First-principles data

compound	system	method	remark	activation energy Ea (reference: reactants adsorbed separately) [eV]
the reaction Al(CH3)2ClI* + TiI3* → Ti(CH3)I3* + Al(CH3)ClI* on Al-terminated γ-TiAl(110)	-	RPBE//rev-vdW-DF2	the saddle is only one stage's, and another may be higher; the barrier may be too low, as DFT didn't follow the whole path; DFT didn't follow the whole path	1.23
elementary step CH2CCH2* + O* → CH2CCH* + OH* on Ir(211)	-	r2SCAN+rVV10//rev-vdW-DF2	the same calculation in rev-vdW-DF2 missed its lab check	1.86
reaction Ru(cymene)* + O* → Ru* + cyclo[C(CH(CH3)2)CH(O)CHC(CH3)CHCH]* on Ru(0001)	cymene: p-cymene	RPBE//rev-vdW-DF2	the saddle is only one stage's, and another may be higher; DFT didn't follow the whole path	2.89
elementary step CH2* + O* → CH* + OH* on Mo(321)	-	optB88-vdW//rev-vdW-DF2	the same calculation in rev-vdW-DF2 missed its lab check	1.03
the reaction Ti(CH3)* + H* → Ti* + CH4* on Si-terminated C54-TiSi2(111)	-	optB88-vdW//rev-vdW-DF2	the same calculation in rev-vdW-DF2 missed its lab check; the saddle is only one stage's, and another may be higher; DFT didn't follow the whole path	0.43
reaction Rh(cod)* + O* → Rh* + cyclo[CH(O)CH2CH2CHCHCH2CH2CH]* on Rh(111)	cod: 1,5-cyclooctadiene	RPBE//rev-vdW-DF2	a much lower path may exist; only an estimate, as no saddle converged	3.21
the reaction Rh(C2H4)2(Cp)* + H* → Rh(C2H4)2* + CpH* on Al/Rh-terminated RhAl(110)	-	rev-vdW-DF2	this method missed its lab check; the path may rise further; only an estimate, as no saddle converged	1.20
the reaction Al(CH3)3Cl* + Cu* → Al(CH3)2Cl* + Cu(CH3)* on Al-terminated θ-CuAl2(001)	-	rev-vdW-DF2	this method missed its lab check; the surface itself rearranges; the saddle is only one stage's, and another may be higher; DFT didn't follow the whole path	0.32
reaction of adsorbed acac with adsorbed O to give adsorbed CH3C(O)CHC(CH2)O and OH on Cu(111)	acac: acetylacetonate	r2SCAN+rVV10//rev-vdW-DF2	the same calculation in rev-vdW-DF2 missed its lab check; a lower minimum lies just before the saddle	0.42
reaction SiN(CH3)2* + H* → HN(CH3)2* + Si* on Si-terminated Mo5Si3(110)	-	optB88-vdW//rev-vdW-DF2	the same calculation in rev-vdW-DF2 missed its lab check; the saddle is only one stage's, and another may be higher; DFT didn't follow the whole path	2.12
elementary step N(CH3)2* + O* → CH3NCH2* + OH* on W(110)	-	r2SCAN+rVV10//rev-vdW-DF2	the same calculation in rev-vdW-DF2 missed its lab check	1.38
surface step RuH2(PF3)4* + H* ⟶ RuH(PF3)4* + H2* on RuSi(110) with the CsCl structure and mixed Ru/Si termination	-	optB88-vdW//rev-vdW-DF2	the same calculation in rev-vdW-DF2 missed its lab check; only an estimate, as no saddle converged	0.36
reaction MoO2Cl2* + H* → MoO2Cl* + HCl* on Mo/Si-terminated tetragonal MoSi2(110)	-	RPBE//rev-vdW-DF2	probably too high; only an estimate, as no saddle converged	1.29
reaction of Co(tmeda)Cl2* with Al(CH3)3* to form Co(tmeda)Cl* and Al(CH3)3Cl* on Al/Co-terminated CoAl(110)	tmeda: tetramethylethylenediamine	rev-vdW-DF2	this method missed its lab check; the program warned about an electronic state; only an estimate, as no saddle converged; further bonds break past the saddle	1.65
elementary step CH3CH(CH3)NC(CH3)O* + O* → CH3CH(CH2)NC(CH3)O* + OH* on Co(0001)	-	r2SCAN+rVV10//rev-vdW-DF2	the same calculation in rev-vdW-DF2 missed its lab check	1.47
reaction of adsorbed acac with adsorbed O to give adsorbed CH3C(O)CHC(CH2)O and OH on Pt(111)	acac: acetylacetonate	optB88-vdW//rev-vdW-DF2	the same calculation in rev-vdW-DF2 missed its lab check; the barrier may be too low, as DFT didn't follow the whole path	0.91
elementary step CHCHC(CHC)CHCH* + O* → CHCHC(CHC)CHC* + OH* on Ni(111)	-	RPBE//rev-vdW-DF2	-	1.41
surface reaction Si2H6* + F* → SiH3SiH2* + HF* on the Si-terminated NbSi2(10-12) surface	-	optB88-vdW//rev-vdW-DF2	the same calculation in rev-vdW-DF2 missed its lab check	1.59
reaction Sc(N(CH3)2)* + H* → Sc* + HN(CH3)2* on Al/Sc-terminated Al3Sc(111)	-	r2SCAN+rVV10//rev-vdW-DF2	the same calculation in rev-vdW-DF2 missed its lab check; the saddle is only one stage's, and another may be higher; DFT didn't follow the whole path	1.31
the reaction NiCp(NO)* + H* → Ni(NO)* + CpH* on Ni/Si-terminated NiSi(111)	-	optB88-vdW//rev-vdW-DF2	the same calculation in rev-vdW-DF2 missed its lab check; the path may rise further; a lower path, on which other bonds change too, may exist; only an estimate, as no saddle converged; further bonds break past the saddle	1.78
surface reaction TaI5(ads) + SiI3(ads) → TaI4(ads) + SiI4(ads) on Si-terminated TaSi2(10-12)	-	RPBE//rev-vdW-DF2	close to its periodic image, so may depend on the cell's size; a lower path, on which other bonds change too, may exist; the barrier may be far too high, as the path may not begin at the reactant's lowest pose; further bonds break past the saddle	0.90
reaction Al(CH3)3F* + IrF5* → Al(CH3)2F* + Ir(CH3)F5* on the Al/Ir-terminated IrAl(110) surface	-	RPBE//rev-vdW-DF2	probably too high; only an estimate, as no saddle converged	2.04
the reaction Ir(EtCp)(cod)* + H* → Ir(cod)* + EtCpH* on Si-terminated IrSi(011) (axes b < a < c)	EtCpH: 1-ethylcyclopentadiene, cod: 1,5-cyclooctadiene	optB88-vdW//rev-vdW-DF2	the same calculation in rev-vdW-DF2 missed its lab check; the path may rise further; the barrier may be far too high, as the path may not begin at the reactant's lowest pose; only an estimate, as no saddle converged	1.97
the reaction SiH4* + F* → SiH3* + HF* on Si-terminated tetragonal WSi2(112)	-	optB88-vdW//rev-vdW-DF2	the same calculation in rev-vdW-DF2 missed its lab check	2.08